First-principles data

When silicon tetrafluoride (space group I$\bar{4}$3m, no. 217) (at 2 GPa) is calculated with HSE06+D3(BJ), the volume per atom is 13.4 Å³ per atom.